First-principles data

NbTiSi4 [C2/m] by MACE-MPA-0 (machine-learned potential) -> Voigt–Reuss–Hill shear modulus 91.55 GPa, Young's modulus (Voigt–Reuss–Hill average) 230.9 GPa, VRH Poisson's ratio 0.261, polycrystalline longitudinal sound velocity 7.689 km s⁻¹, polycrystalline transverse sound velocity 4.372 km s⁻¹, ΘD (elastic) 591.7 K
TiO2 [Fd-3m], (001) biaxial strain, ε = -2.4% by DFT (PBE) -> electron effective mass m* 0.93 mₑ; vs experimental value: unstrained TiO2 (anatase, I41/amd): electron mass 1 m_e (smallest effective mass, slightly oxygen-deficient)
TlGaSSe [P-6m2] by r2SCAN+D3(BJ) (remark: doubtful: it includes the strain energy of another functional's geometry) -> ΔEf -0.4 eV/atom
LiCaSn [P-6m2] by r2SCAN+SOC -> density of states N(E) averaged over approximately EF ± 0.2 eV 0.361 states/eV per atom
ordered W0.5Mo0.5O3, freestanding sheet by DFT (PBE) -> theoretical direct band gap 2.434 eV
Hf3Zr2TiN6 [Cm], +0.5% uniaxial strain along [100] by DFT (PBE) -> V/N 12 Å³ per atom
KBa4Sb3O [I4/mcm] by DFT (PBE) -> ΔEf -1.3 eV/atom
Cd3SnTe4 [R3m], on the lattice of SnGe3Te4 by DFT (PBEsol) -> lowest Γ-point phonon frequency excluding acoustic modes (imaginary reported as negative) 29.03 cm⁻¹